Calculated properties

When a surface Co atom (bonded to 7 Si, and to Nb of the adsorbate; 0.6 Å below the adsorbate-free surface's top heavy atom; one of 3 alike) beside reacted NbCl5 (split into Cl3Nb (on Co and Si) and 2 × Cl (on Si)) on Si-terminated bare CoSi2(111) surface (outermost trilayer Si-Co-Si) (surface coverage 0.91 nm⁻²) is calculated with RPBE ΔSCF on r2SCAN+rVV10 geometries (remark: its lab check passed, but had no case like this; its calibration, in a metal, may not carry over; other products may be lower), the Co 2p3/2 BE (vs. EF, one-point calibration to experiment) is 778.45 eV.
When a surface Co atom (bonded to H and 9 Co; level with the adsorbate-free surface's top heavy atom; one of 2 alike) beside the adsorbed product of the step OMe* → H2C=O* + H* (earlier: OMe is adsorbed alone) on pristine cobalt (0001) substrate (surface coverage 1.19 nm⁻²) is calculated with r2SCAN ΔSCF on r2SCAN+rVV10 geometries (remark: its calibration, in a metal, may not carry over; the product may have lower forms; about the mean of a spin-split line), the Co 2p3/2 BE (vs. EF, one-point calibration to experiment) is 778.33 eV.